GGA-PBE gives Sr<sub>2</sub>CuO<sub>4</sub> in I4/mmm (remark: doubtful) a density of electronic states g(E) within roughly 0.4 eV on either side of the Fermi level of 0.344 states/eV per atom. LAK gives W substituting for Ti in B2 TiRu in Pm-3m (25% W) (remark: doubtful) a density of electronic states g(E) within roughly 0.4 eV on either side of the Fermi level of 0.725 states/eV per atom.